Computed values

BeAg₂SiS₄ in I4̄ was studied in r²SCAN, where its cv at 298 K equals 0.445 J g⁻¹ K⁻¹. Within r2SCAN+rVV10, Rb2TiBr6 in Fm-3m is found to have a cv at 298 K of 0.312 J g⁻¹ K⁻¹. Ga₅P₃Se₂S in Pmm2 was studied in r²SCAN, where its cv at 298 K equals 0.389 J g⁻¹ K⁻¹. Within r2SCAN+rVV10, MnAs₂S₄ in C2/m is found to have a cv at 298 K of 0.483 J g⁻¹ K⁻¹. ZnMgS₂ in P3m1 was studied in r²SCAN, where its cv at 298 K equals 0.576 J g⁻¹ K⁻¹. Within r²SCAN, AgP₂O₆ in Cmcm is found to have a cv at 298 K of 0.546 J g⁻¹ K⁻¹. Within r2SCAN+U, CsBa2Cr2F11 in I4/mmm is found to have a cv at 298 K of 0.474 J g⁻¹ K⁻¹. SnVO₅P in P1̄ was studied in r2SCAN+U, where its cv at 298 K equals 0.498 J g⁻¹ K⁻¹. Within r2SCAN+U, VHfSi₂O₇ in C2 is found to have a cv at 298 K of 0.462 J g⁻¹ K⁻¹. Ca2AsI in R-3m was studied in r2SCAN+rVV10, where its cv at 298 K equals 0.339 J g⁻¹ K⁻¹. CaSr₃Te₄ in Cmmm was studied in r2SCAN+rVV10, where its cv at 298 K equals 0.240 J g⁻¹ K⁻¹. Within r²SCAN, AlBaSi₄O₃N₅ in Cmc2₁ is found to have a cv at 298 K of 0.531 J g⁻¹ K⁻¹. Within r²SCAN, ZnCu₂SiTeS₃ in Cm is found to have a cv at 298 K of 0.404 J g⁻¹ K⁻¹. Within r²SCAN, CuBiO₃ in Pnma is found to have a cv at 298 K of 0.302 J g⁻¹ K⁻¹. Within r2SCAN+rVV10, NbSe₂Br₂ in C2/m is found to have a cv at 298 K of 0.286 J g⁻¹ K⁻¹. Within r2SCAN+U, Cr2TiO5 in Cmcm is found to have a cv at 298 K of 0.614 J g⁻¹ K⁻¹.